[r2SCAN] HfZr5GaSb2 in Amm2: DOS near EF (about ±0.2 eV) = 0.333 states/eV per atom
[WC] Zr2TiAg3 in P4/mmm: DOS near EF (about ±0.2 eV) = 0.982 states/eV per atom, spin polarization P close to the Fermi level = 2.51 %, largest on-site spin moment = 0.641 Bohr magnetons
[r2SCAN] Sc5Bi4S in I4/mmm, on the lattice of Sc5Sb4S: DOS near EF (about ±0.2 eV) = 0.264 states/eV per atom, Voigt–Reuss–Hill shear modulus = 44.67 GPa, polycrystalline Young's modulus (Hill) = 113.8 GPa, elastic modulus C11 = 134.7 GPa, elastic modulus C12 = 79.80 GPa, elastic modulus C13 = 32.60 GPa
[GAM] Zn4GeSb3 in Pm-3m, in the Au4GeSb3 lattice: DOS near EF (about ±0.2 eV) = 0.586 states/eV per atom
[HSE06] AgAuNiSn in P3m1: DOS near EF (about ±0.2 eV) = 0.242 states/eV per atom, average Fermi velocity = 5.836 10⁵ m/s
[HSE06] MnFe3 in Pmma, +3% uniaxial strain along [100]: DOS near EF (about ±0.2 eV) = 0.368 states/eV per atom, spin polarization P close to the Fermi level = -47.36 %, largest on-site spin moment = 3.587 Bohr magnetons
[vdW-DF-C09] Y2CoPt3Si4 in P-4m2: DOS near EF (about ±0.2 eV) = 0.465 states/eV per atom, spin polarization P close to the Fermi level = 7.65 %, largest on-site spin moment = 0.689 Bohr magnetons
[r2SCAN] CoPt in Amm2: DOS near EF (about ±0.2 eV) = 0.729 states/eV per atom, spin polarization P close to the Fermi level = -60.50 %, largest on-site spin moment = 2.127 Bohr magnetons; vs experiment: CoPt (CuAuI type, P4/mmm): ordered moment = 1.6 μB (for Co, atomically ordered)